1. reaction Co(iPr-amd)2* → Co(CH3CH(CH2)NC(CH3)NCH(CH3)CH3)(iPr-amd)* + H* on Co(0001), iPr-amd: N,N'-diisopropylacetamidinate: rev-vdW-DF2 (remark: this method missed its lab check) activation barrier from the adsorbed reactant 0.87 eV, energy of the transition state relative to the gas-phase reactant -2.16 eV
2. Hg2AsF6 [No. 12], r2SCAN structure, axes a < c < b: HSE06 hybrid DFT (remark: without dispersion, so weakly bound layers or chains may lie too far apart) product ρλ of resistivity and mean free path (constant mean free path, from the conductivity's mean over directions) 55.3 ×10⁻¹⁶ Ω m²
3. the gas-phase ion-pair formation e⁻ + C5F10O → (CF3)2CFC(O)CF2⁺ + F⁻ + e⁻, parent molecule: perfluoro(3-methyl-2-butanone): ωB97M-V//ωB97X-D3(BJ) (remark: not checked against measurements) thermochemical threshold energy at 0 K 10.72 eV
4. fluorinated (111) facet of bixbyite In2O3 carrying 3.4 F per square nanometre, reaction In* + 3 F* + 3 C2H6(g) → In vacancy + In(C2H5)3(g) + 3 HF(g) at a top In atom (originally bonded to 3 O and 3 F), 1.78 nm² cell: rev-vdW-DF2//r2SCAN+rVV10 (remark: r2SCAN+rVV10 missed its lab check on which materials etch) overall reaction energy per atom removed 8.26 eV
5. β-Si3N4(0001) functionalized with NH2 at 6.0/nm² and NH at 6.0/nm², gain peak (mostly the free N-H stretch of hydrogen-bonded NH2 bonded to Hf and Si) in the infrared difference spectrum (after less before, reacting groups only, field normal to the surface, 20 cm-1 line width) of the step N-HfCl3* + NH3 → N-HfCl2(NH2)* + HCl (earlier: HfCl4 binds at N-H and loses Cl as HCl), 1.5 nm² cell: r2SCAN+rVV10 (remark: not checked against measurements; the product may have lower forms) infrared intensity gained (per cell, as that of one line of the same height) 14 km/mol
6. isolated slab with 3 metal-atom layers built from bulk P42/nmc Hf0.5Zr0.5O2 in the (101) orientation, indexed on a 3.6 × 3.6 × 5.2 Å cell, Hf and Zr in alternate planes, with 4 H2O taken up on each face per 45 Å² cell: HSE06 on r2SCAN+rVV10 geometries (remark: not checked against measurements; it may have no barrier to the lower form; only metastable) energy relative to the bulk monoclinic (P21/c) phase and free H2O at 0 K 33.6 meV per cation
7. wurtzite Al0.67Sc0.33N with Be on 2.08% of the cation sites and O on 2.08% of the anion sites, stress-free, one quasi-random Al31Sc16BeN47O cell: r2SCAN+rVV10 effective coordination number of N 3.8, mean bond length of N 1.937 Å, effective coordination number of O 3.2, mean bond length of O 2.013 Å
8. the reaction NiF* → Ni* + F* on Si-terminated NiSi2(111): harmonic transition-state theory on RPBE//rev-vdW-DF2 (remark: the saddle is mainly another motion than the bond's breaking) log10 of the forward rate constant in s⁻¹ (200 °C) 11.8, log10 of the forward rate constant in s⁻¹ (300 °C) 11.8, log10 of the forward rate constant in s⁻¹ (400 °C) 11.9, log10 of the backward rate constant in s⁻¹ (300 °C, per site at unit coverages) -0.8